adsorbate-free W (110) facet, Cl atom (in Cl3W; bonded to W, and to 2 W of the surface) of reacted WCl5 (split into Cl3W (on W) and 2 × Cl (on W)), coverage 0.88 per nm² by RPBE ΔSCF on r2SCAN+rVV10 geometries (remark: its lab check passed, but had no case like this; other products may be lower) → BE(Cl 2p3/2) relative to the Fermi edge with single-line experimental calibration 199.55 eV
rhombohedral BaTiO$_3$, fluorine at an interstitial site by r2SCAN with HSE06 band edges (remark: a lower state may be missing; the host's gap is unsure; the carriers probably lie mostly on the host's atoms; the guest may have taken a host atom's site) → (+1/+2) double donor level above the valence band 0.86 eV, (+1/+2) double donor level below the conduction band 3.10 eV
the gas-phase dissociation RuH(CO)2⁻ → RuH(CO)⁻ + CO by ωB97M-V//ωB97X-D3(BJ) (remark: not checked against measurements; unsure, as CCSD(T) disagrees; a ground state's spin is unsure) → fragmentation energy at 0 K 2.05 eV
free-standing (001) slab of polar orthorhombic (Pca21) ZrO$_2$ with 6 cation layers, polar axis c, 1×2 cell, with 3 × (OH⁻ added on the positive face and H⁺ added on the negative face) per 53 Å² cell by r2SCAN on r2SCAN+rVV10 geometries (remark: not checked against measurements; sensitive to the arrangement of H) → vacuum level on the side the polarization points toward minus that on the opposite side 0.51 eV
IrCl(CO)3 adsorbed on Si-terminated IrSi(011) (axes b < a < c) by rev-vdW-DF2 (remark: some starts fell apart, so it may be short-lived) → ZPE change on adsorption -0.01 eV, Bader charge on the adsorbate (net) -1.12 e, work-function difference between the surface with and without the adsorbate, one adsorbate per 1.57 nm² 0.20 eV, highest unscaled harmonic adsorbate frequency ω$_{max}$ 2035 cm-1
CHNH adsorbed on Si-terminated PtSi(011) (axes b < a < c) by RPBE//rev-vdW-DF2 (remark: the same calculation in rev-vdW-DF2 missed its lab check) → formation energy referenced to gas-phase CH$_4$, NH$_3$ and H$_2$ 2.07 eV
gas-phase electron-impact dissociative ionization MoHF$_3$ + e⁻ → H⁺ + MoF$_3$ + 2e⁻ by PBE0-D3(BJ)//ωB97X-D3(BJ) (remark: not checked against measurements) → thermochemical reaction threshold ΔE(0 K) 16.00 eV
polar orthorhombic (Pca21) HfO2, (011) film at -2% biaxial strain, uniform polarization reversal with oxygen crossing the cation planes, through Pbcm by PBEsol (remark: not checked against measurements) → ferroelectric switching energy barrier 165.5 meV per formula unit, ½ΔP on switching, c-axis component 66.2 μC cm⁻²